Task: estimate the PW91 result for Ag3Sb (space group Pmm2) (biaxial ε_∥ = -2%, (100) plane) (remark: doubtful).
Answer: mean Fermi speed 9.218 10⁵ m/s

Task: estimate the DFT (PBEsol) result for CoAlNi (space group P3m1).
Answer: mean Fermi speed 2.128 10⁵ m/s, degree of spin polarisation around E_F -35.23 %, largest single-site spin moment (m_max) 1.054 μ_B, direction-averaged Drude plasma frequency 4.359 eV, Drude ħω_p (ab-plane component) 4.483 eV and intraband plasma frequency ω_p (E ∥ c) 4.099 eV